Computed values

Q: What does r2SCAN give for Zr6Cu3P8 (space group P-6m2)?
A: The crystallographic density Dx is 5.45 g/cm3, the energy relative to the most stable decomposition products is 85 meV/atom, the cohesive energy is 5.37 eV atom⁻¹ and the total DOS at the Fermi energy is 0.28 per eV per atom.